A Cl atom (bonded to 3 Ir of the surface; one of 2 alike) of reacted PCl3 (split into ClP (on Ir) and 2 × Cl (on Ir)) on bare Ir(111) slab (adsorption density 0.98 nm⁻²) was studied in r2SCAN+rVV10 (remark: other products may be lower), where its shortest bond length Cl-Ir (to the surface) equals 2.48 Å, its longest bond length Cl-Ir (to the surface) equals 2.52 Å and its height above the adsorbate-free surface's top heavy atom equals 1.9 Å.

Within r2SCAN+rVV10, a parallel-plate capacitor of wurtzite-type Al0.67Sc0.33N(0001) with both Mo(110) plates grounded (6 cation planes thick, ordered alloy with zigzag chains of the rarer cation, bcc Mo strained to fit the film, abrupt single-domain model, at the interface that the polarization points away from) (remark: not checked against measurements) is found to have a distance from the film's outermost cations to the electrode's first plane of 2.55 Å, a buckling of the electrode's first plane of 0.28 Å, a Bader charge of the nearer half of the electrode of 3.44 e/nm², a mean Bader charge of the film's outermost N of -2.01 e and a greatest height of the film's N beyond its outermost cations of 0.87 Å.

HF2⁻-mediated Si–O bond scission in the SiO2 model cluster Si(OSiH3)(OH)2-OSiH3 in water (3 additional explicit water molecules, 1 M etchant, associative mechanism) was studied in DLPNO-CCSD(T)/CBS//B3LYP-D4 plus ωB97M-V/SMD solvation (remark: this method missed its lab check; in ωB97M-V/SMD it lies below a neighboring minimum, so is no barrier from that side; the vibrations don't confirm a saddle), where its Gibbs energy of the second transition state relative to the separated reactants (H transfer, 25 °C) equals 37.7 kJ/mol.

The reaction RuCpEt(CO)2 → Ru(C5H5)(CO)2* + Et* (RuCpEt(CO)2 = dicarbonyl(cyclopentadienyl)(ethyl)ruthenium) on amorphous HfO2 with 6.7 OH per 100 Å² of surface (1.19 nm² periodic slab model) was studied in r2SCAN+rVV10 (remark: not checked against measurements; one patch of a glass that a learned potential made), where its reaction energy (from the separated reactants to the adsorbed products) equals 0.30 eV.

A Ga atom (bonded to 4 O; 3.86 Å from the defect) at an O vacancy holding one H (charge -1; as H on metal; the missing O was bonded to 2 In, 1 Ga and 1 Zn; nearest metals In at 1.5 Å, In at 1.8 Å, In at 2.6 Å, In at 2.8 Å and Ga at 3.4 Å) in amorphous In-Ga-Zn oxide (In:Ga:Zn = 2:3:1) was studied in DFT-r2SCAN (remark: not checked against measurements; a learned potential made the glass; metals trap two of the electrons, and in HSE06 such forms are almost never as stable as charge +1; without the cell's charged background, about 0.2 eV higher per unit of positive charge; with the core hole its sign may differ), where its initial-state Ga 1s binding-energy shift (relative to its element's mean in the defect-free film) equals -0.17 eV and its initial-state Ga 1s binding-energy shift (relative to the same atom without the defect) equals 0.15 eV.

Ge diffusing interstitially in baddeleyite (ZrO2) (path: the lowest for long-range travel within one plane, charge +4) was studied in DFT-r2SCAN (remark: a rival form or path lies close; not checked against measurements), where its migration volume (positive if pressure raises the barrier) equals -3.6 Å³, its slope of the migration barrier with tensile biaxial strain in the (001) plane equals -99 meV/% and its slope of the migration barrier with tensile strain under uniaxial stress along [100] equals 110 meV/%.

AlH2I adsorbed on Al-terminated RuAl(100) was studied in r2SCAN+rVV10//rev-vdW-DF2 (remark: the same calculation in rev-vdW-DF2 missed its lab check), where its adsorption energy (negative if bound) equals -2.87 eV and its formation energy (against Al(s), HI(g) and H2(g)) equals -2.86 eV.

Adsorbed atomic N on the (0001) surface of Ru (P63/mmc) (unreconstructed, with the A step (close-packed, with a square microfacet), on the vicinal (01-19) surface with terraces 10.5 Å wide on average, between A and B steps in turn, one N per 8.1 Å of step, with N at the step, in an hcp hollow, bonded to 1 Ru of the terrace and 2 Ru of the step's foot) was studied in DFT-PBEsol, where its height above the unrelaxed step edge equals -1.05 Å, its offset from the unrelaxed step edge towards the lower terrace equals 2.38 Å and its shortest N-Ru distance equals 1.92 Å.